Simulation summary

Compound & Symmetry & System & Method & Remark & Fermi-surface average of v$_F$ [10⁵ m/s] \\
\hline
NiY$_2$Zn & P4/mmm & - & r²SCAN & doubtful & 4.369 \\
Al$_2$In & C2/m & - & GGA-PBEsol & doubtful & 13.59 \\
Au$_2$CdZn & P4/mmm & - & LAK & doubtful & 13.06 \\
Ag$_2$InSb & Pmmm & - & PBEsol+SOC & doubtful & 8.216 \\
ReRhZr$_2$ & P4/mmm & - & DFT-LDA & doubtful & 4.542 \\
AuHfMg$_2$ & F$\bar{4}$3m & - & HSE & doubtful & 5.691 \\
AlScZr$_2$ & P4/mmm & - & vdW-DF-cx & doubtful & 2.296 \\
MoPt$_2$ & I4/mmm & at the lattice parameters of TaPt$_2$ & rev-vdW-DF2 & - & 2.152 \\